Computed values

[DFT (r2SCAN)] interstitial H near the interface of pseudomorphic Ge on Si(001), 2.7 Å into the Si from interface 1, bonded to 1 Ge + 1 Si at charge +1, bonded to 1 Si at charge -1, Fermi level at the VBM of Ge, against H2 molecules (remark: one site in one model; not checked against measurements): defect formation energy E_f for q = 0 = 1.72 eV, defect formation energy E_f for q = -1 = 1.11 eV
[DD-PBE0] Cl_O defect in amorphous InGaZnO4, O site with Zn–O = 1.97 Å and In–O = 2.06, 2.20, 2.21 Å before defect formation, EF = E_CBM, chemical potentials from ½Cl2 and ½O2 (remark: a learned potential made the glass; not checked against measurements; one site in one model): E^f (q = +1) = 2.42 eV, E^f (q = -1) = 2.43 eV
[B2GP-PLYP-D3(BJ)//ωB97X-D3(BJ)] gas-phase dissociative ionization e⁻ + ZnCl(hmds) → ZnCl⁺ + hmds + 2 e⁻, hmds: bis(trimethylsilyl)amido (remark: not checked against measurements): thermochemical threshold at 0 K = 12.97 eV
[hybrid DFT (HSE06)] wurtzite AlN with In on 12.5% of the cation sites and Y on 12.5% of the cation sites, stress-free, one quasi-random Al36In6Y6N48 cell (remark: the same calculation in r2SCAN+rVV10 missed its lab check): electromechanical coupling coefficient k_t² = 9.1 %
[transition-state theory on rev-vdW-DF2//r2SCAN+rVV10] amorphous SiO2 with 4.1 OH/nm², reaction O-H* + Hf(NMe2)4 → O-Hf(NMe2)3* + HNMe2 (Hf(NMe2)4 = tetrakis(dimethylamido)hafnium) at a full inhibitor layer of tris(dimethylamino)(methyl)silane (bound by SiMe(NMe2)3 + H* → SiC5H15N2* + C2H7N; 1.4 per nm²), surface cell area 1.45 nm², p = 10 Pa (remark: not checked against measurements; one patch of a glass that a learned potential made; the slab has a lower form; with estimated vibrations): activation energy for reaction out of the adsorbed state from the Arrhenius equation at 250 °C = 0.66 eV, log10 of the forward rate constant from the adsorbed state (s⁻¹) at 250 °C = 3.2, log10(k_rev/s⁻¹) at 250 °C = 6.6, log10 of the reactive sticking coefficient at 250 °C = -9.1
[r2SCAN+rVV10] BPSG (Si28B6P4O75 model, Si:B:P = 14:3:2), reaction P=O + HF → P(F)-OH of one molecule with one P=O bond, at one 1.45 Å bond picked as typical, with the attacked P bonded to O at 1.45, O at 1.54, O at 1.57 and O at 1.60 Å, and the double bond's O to 1 P, in the product (remark: the glass is a bond-switching model): net atomic charge on the attacked P (Bader) = 3.81 e, atoms-in-molecules (AIM) charge of the double bond's oxygen = -1.38 e, QTAIM charge of the molecule's F atom = -0.82 e, net atomic charge of the transferred H from Bader analysis = 0.66 e
[r2SCAN on r2SCAN+rVV10 geometries] amorphous carbon-doped silicon oxide (SiCOH) with a methyl/Si molar ratio of unity (represented by Si22C22O33H66), reaction Si-CH3 + H2O → Si-OH + CH4 of one molecule with one Si-CH3 bond, lowest identified by screening such bonds (remark: the same calculation in r2SCAN+rVV10 missed its lab check on reaction energies; the glass is a bond-switching model): reaction energy E_rxn (w.r.t. the isolated molecule and bare glass, by-product outgassed, negative if downhill) = -1.49 eV
[harmonic transition-state theory on RPBE//rev-vdW-DF2] breakdown of CH3NCH already adsorbed on Al/Co-terminated CoAl(110) into CH3N* and CH*: log10 of the forward rate constant in s⁻¹ at 200 °C = 1.6, log10 of the forward rate constant in s⁻¹ at 300 °C = 3.6, log10 of the forward rate constant in s⁻¹ at 400 °C = 5.1, log₁₀(k_−1/s⁻¹), reverse step, per site with θ = 1 for each reacting adsorbate, T = 300 °C = 1.8
[LC-ωPBE-D3(BJ)/SMD//B3LYP-D4] Si–N bond cleavage by aqueous OH⁻ in the silicon nitride cluster model Si(NH2)F2-NHSiH3, 3 added explicit waters, c(etchant) = 1 mol/L, associative path instead of the lowest path located (remark: this method missed its lab check; ωB97M-V's Si-N barriers are far below those from measured etch rates): free energy of activation ΔG_act (25 °C, max. rise from reactants or any prior minimum) = 57.1 kJ/mol
[r2SCAN + T-matrix and Boltzmann transport] zinc-blende AlAs (space group F-43m), Mg on Al's site, charge -1, no free-carrier scattering, 1e20 defects/cm³ (remark: this method missed its lab check on dopants that give free carriers; the defect's scattering is probably a little low): relative decrease in lattice thermal conductivity κL at 300 K = 45 %, excess thermal resistivity at 300 K = 8.2 m K/kW
[r2SCAN on HSE06 geometries] wurtzite GaN (space group P63mc), Ga on N's site, charge +1, spin 3/2, about C3v symmetry, nucleus: Ga with 3 N at 1.92 Å and 1 Ga at 2.33 Å, 2.33 Å from the atom with the most spin, mean of 3 alike: ⁶⁹Ga quadrupole coupling constant = 30.4 MHz, Voronoi spin population of the atom = 0.199 electrons
[RPBE//rev-vdW-DF2] the reaction cyclo[CH2CH2CH2CH2CH2CH2CH2CH]* → cyclo[CH2CH2CH2CH2CH2CH2CHCH]* + H* on Al/Ir-terminated IrAl(110): energy barrier for the surface reaction from the adsorbed initial state = 0.54 eV
[harmonic transition-state theory on optB88-vdW//rev-vdW-DF2] reaction of Pt(CH3)* with H* forming Pt* and CH4* on Pt(111) (remark: the same calculation in rev-vdW-DF2 missed its lab check on barriers; the saddle is only one stage's, and another may be higher; DFT didn't follow the whole path): lg(kf/s⁻¹) at 200 °C, site-normalised, unit coverages = 8.3, lg(kf/s⁻¹) at 300 °C, site-normalised, unit coverages = 9.2, lg(kf/s⁻¹) at 400 °C, site-normalised, unit coverages = 9.9, log₁₀(k_−1/s⁻¹), reverse step, per site with θ = 1 for each reacting adsorbate, T = 300 °C = 10.4
[r2SCAN+rVV10] clean Cu(111) surface, reaction EtI → I* + C2H5* (EtI = iodoethane), simulation cell cross-section 0.88 nm²: Bader atomic charge of the Cu atom taking part in the reaction, at the transition state = -0.01 e, Bader atomic charge of the C atom taking part in the reaction, at the transition state = -0.07 e, Bader atomic charge of the I atom taking part in the reaction, at the transition state = -0.20 e
[a mean-field microkinetic model on rev-vdW-DF2 (worse than guessing on published processes)] CpRh(C2H4)2/purge/H2/purge sequence for thermal Rh ALD on Rh(211), doses: 10 Pa for 2 s then 100 Pa for 10 s, with 5 s purges (remark: this model missed its lab check; every site acts as a step edge in the model; the precursor already loosens a ligand as it lands; the model has no sink for the precursor's carbon, so any that stays limits growth; no growth of Rh; that may be false, as this functional puts deposition too far uphill; not yet steady): net per-cycle Rh growth at 100 °C = 0.00 atoms/nm²
[DFT (r2SCAN)] F at an interstitial site in amorphous In-Ga-Zn oxide (In:Ga:Zn = 1:4:1 at. ratio), site occupied as fluoride at defect charge -1, F sitting 1.98 and 2.32 Å from two Ga cations and 2.20 Å from one In, electron chemical potential at the CBM, ½F2 reference state (remark: a learned potential made the glass; not checked against measurements; one site in one model; includes a lasting rearrangement of the glass): E^f (q = -1) = -3.67 eV